| Formula | Symmetry | Method | D_calc [g/cm³] | Mean distance to the closest neighbouring atom [Å] | Sb–neighbour distance averaged over the 6 closest atoms [Å] | As–neighbour distance averaged over the 6 closest atoms [Å] |
|---|---|---|---|---|---|---|
| Sc2SbAs | P4/mmm | GGA-PBEsol | 5.342 | 2.813 | 2.814 | 2.814 |